hybrid DFT (HSE06) predicts that P21/c HfO2 co-doped with 3.12% Nb on the cation sublattice and 1.56% N on the anion sublattice (unstressed, disorder represented by a single Hf31NbO63N quasirandom cell) (remark: not checked against measurements) has a mean optical permittivity of 4.36.
DFT-PBEsol predicts that tetragonal (P42/nmc) Hf0.5Zr0.5O2 with Y on 6.25% of the cation sites, Gd on 6.25% of the cation sites and compensating vacancies on 3.12% of the O sites (stress-free, one quasi-random Hf14Zr14Y2Gd2O62 cell) (remark: not checked against measurements; the tetragonal cell is distorted, and is tetragonal only on average; nearer to cubic than to tetragonal) has a mean optical permittivity of 5.24.
DFT (LDA) predicts that monoclinic (P21/c) HfO2 with Mg on 9.38% of the cation sites and compensating vacancies on 4.69% of the O sites (stress-free, one quasi-random Hf29Mg3O61 cell) (remark: not checked against measurements) has a mean optical permittivity of 4.75.
DFT (r2SCAN) predicts that Al/Ta co-substituted HfO2 (monoclinic, P21/c) with cation fractions of 3.12% and 3.12%, respectively (unstressed, disorder represented by a single Hf30AlTaO64 quasirandom cell) (remark: not checked against measurements) has a mean optical permittivity of 4.55.
DFT-PBEsol gives polar orthorhombic (Pca21) Hf0.25Zr0.75O2 with Gd on 12.5% of the cation sites and compensating vacancies on 3.12% of the O sites (unstressed, disorder represented by a single Zr21Hf7Gd4O62 quasirandom cell) (remark: not checked against measurements; the polar phase is strongly distorted; a more distorted form of the stress-free polar phase is lower) a mean optical permittivity of 5.27.
DFT (r2SCAN) predicts that monoclinic ZrO2 of space group P21/c doped with Al (12.5% of cation sites) and Si (6.25% of cation sites), compensated by vacancies on 3.12% of O sites (unstressed, disorder represented by a single Zr26Al4Si2O62 quasirandom cell) (remark: not checked against measurements; the monoclinic phase is strongly distorted) has a mean optical permittivity of 4.48.
DFT-PBEsol predicts that monoclinic ZrO2, space group P21/c, doped with zinc (9.38% of cation sites) and containing 4.69% compensating oxygen vacancies (unstressed, disorder represented by a single Zr29Zn3O61 quasirandom cell) (remark: not checked against measurements) has a mean optical permittivity of 5.15.
DFT-PBEsol gives monoclinic (P21/c) Hf0.5Zr0.5O2 with C on 6.25% of the cation sites (stress-free, one quasi-random Hf15Zr15C2O64 cell) (remark: not checked against measurements) a mean optical permittivity of 4.94.